Computed values

Q: What does PBEsol + Boltzmann transport with a constant mean free path give for marcasite-type CuSe2 (r²SCAN geometry, c < a < b setting) (remark: the same calculation in r2SCAN missed its lab check)?
A: The weak-field ordinary Hall coefficient at 295 K with the magnetic field along the a axis is 1.11 ×10⁻¹⁰ m³/C, the initial slope dρ_H/dB of the ordinary Hall resistivity for B ∥ b at 295 K (negative if electron-like) is 1.78 ×10⁻¹⁰ m³/C, the 295 K low-field ordinary Hall coefficient (B along c, electrons negative, holes positive) is 3.33 ×10⁻¹⁰ m³/C and the ordinary RH at 295 K (low-field limit, directional average, negative if electron-like) is 2.07 ×10⁻¹⁰ m³/C.

Q: What does PBEsol + Boltzmann transport with a constant mean free path give for Li2MgIn in Fm-3m (r2SCAN structure) (remark: the same calculation in r2SCAN missed its lab check)?
A: The ordinary low-field Hall coefficient RH at 295 K (negative for electrons) is 0.972 ×10⁻¹⁰ m³/C.